Computed values

* the reaction cyclo[C(C(C)(CH3))CCHC(CH3)(O)CHCH]* → cyclo[C(C(C)(CH2))CCHC(CH3)(O)CHCH]* + H* on Ru(10-11): rev-vdW-DF2 (remark: not checked against measurements) reaction energy at infinite separation of the adsorbed species -0.23 eV